{"formula": "wurtzite AlN", "sg": "P63mc, hexagonal", "case": "Al-site Zr paired with N-site S, charge -1, spin 1/2, about C1 symmetry, nucleus: Al with 4 N at 1.86 to 1.96 Å, 2.68 Å from the atom with the most spin", "xc": "r2SCAN on HSE06 geometries", "remark": "the ground state is unsure; the isotropic part lacks core polarization", "isotropic ²⁷Al HFCC [MHz]": -3.98, "²⁷Al dipolar hyperfine coupling b (A∥ = a_iso + 2b) [MHz]": 2.69}
{"formula": "α-Al2O3", "sg": "R-3c", "case": "Ge on Al's site next to Mg on Al's site, charge +1, spin 1/2, about C1 symmetry, nucleus: Al with 6 O at 1.79 to 2.22 Å, 2.22 Å from the atom with the most spin", "xc": "hybrid DFT (HSE06)", "remark": "HSE06, which gave the structure, may spread the hole too far; the isotropic part lacks core polarization", "isotropic ²⁷Al HFCC [MHz]": -18.0, "²⁷Al dipolar hyperfine coupling b (A∥ = a_iso + 2b) [MHz]": 1.17}